Calculated properties

rev-vdW-DF2 gives phosphorus incorporated at one Si lattice site 5.6 Å beneath the ZrSi2(021) surface (Si-terminated) (axes c < a < b) a Δz of P from the topmost clean-surface atoms (positive outward) of -5.57 Å, a deviation of the phosphorus atom from the regular lattice position of 0.08 Å, a minimum P–Si interatomic distance of 2.40 Å, a minimum P–Zr interatomic distance of 2.69 Å, a Bader charge on P of -1.33 e and a largest host-lattice atomic displacement u_max of 0.16 Å.